DFT results

Crystal; Case; Method; Result
[Hg(C5H7O2)(H2O)3]+ in aqueous media; "roughly seesaw, singlet, ligand bound by 1 C; ligand, in any protonation state: acetylacetonate"; ωB97M-V/SMD//B3LYP-D4 with no outer waters; "E(HOMO) -9.849 eV; LUMO eigenvalue (state may have diffuse character) -0.224 eV; solvation energy ΔE_solv in implicit solvent -355.0 kJ mol⁻¹; electric dipole moment with respect to the center of mass 11.84 D"
[WO2F3(OH)]³⁻ anion in water; distorted octahedral, S = 1/2; ωB97M-V/SMD//B3LYP-D4 with no outer waters; "E(HOMO) -5.572 eV; LUMO eigenvalue (state may have diffuse character) 1.186 eV; electric dipole moment with respect to the center of mass 3.18 D"